Calculated properties

We ran r²SCAN on Mn_Ga at the PSF on the (112̄0) plane in GaN (gallium(III) nitride) (space group #186) (fault vector 1/2[11̄01], defect charge q = -1) and found that its net atomic charge of Mn from Bader analysis, site nearest the fault plane is 1.29 e, its dNN(Mn), site closest to fault plane is 2.018 Å, its manganese Bader net charge away from the fault (bulk-like site) is 1.31 e and its nearest-neighbor distance of Mn far from the fault is 2.065 Å.

We ran RPBE//r2SCAN+rVV10 on the reaction N(surface) + 3/2 F2(g) → 3 F(surface) + 1/2 N2(g) on reconstructed bare β-Si₃N₄(0001) after substitution of F for N (0.7 N sites per nm², 3 F per site) (A = 1.50 nm² per surface cell) (remark: not checked against measurements; a rebuilt layer, which a real surface needn't reach; its edge-sharing tetrahedra may be unusually reactive) and found that its average ΔE of reaction over the coverage range from zero to the present coverage is -14.33 eV.

We ran r2SCAN+rVV10 on the reaction O-H* + Hf(NMe2)4 → O-Hf(NMe2)3* + HNMe2 (Hf(NMe2)4 = tetrakis(dimethylamido)hafnium) on hydroxylated m-HfO₂(1̄11) (2.3 terminal OH/nm², 2.3 bridging OH/nm²) (slab cell with a surface area of 1.31 nm²) and found that its partial charge of the reacting H atom at the transition state from Bader analysis is 0.56 e, its partial charge of the reacting Hf atom at the transition state from Bader analysis is 2.59 e and its partial charge of the reacting N atom at the transition state from Bader analysis is -1.24 e.

When a copper-on-zirconium substitution in m-zirconium oxide (charge -2, spin 1/2, about C1 symmetry, nucleus: O with 4 Zr at 2.14 to 2.26 Å, 4.41 Å from the atom with the most spin) is calculated with r2SCAN on HSE06 geometries (remark: in a test radical the isotropic part was over 25% off the all-electron value), the isotropic ¹⁷O hyperfine constant A_iso is -2.80 MHz and the uniaxial hyperfine constant b of the oxygen-17 nucleus (A∥ = a + 2b) is -1.20 MHz.